Calculated properties

## Sn2SbAs3 (I4/mmm), (110) surface
r2SCAN+rVV10 results
electron work function: 4.29 eV

## ReB3 (P-3m1), (11-20) slab
DFT (r2SCAN) results
electron work function: 5.12 eV

## HfTaAu (P4/nmm), (001) slab
DFT (r2SCAN) results
electron work function: 4.66 eV

## ZnGaAl2 (P4/mmm), (110) surface
r2SCAN+rVV10 results
electron work function: 4.13 eV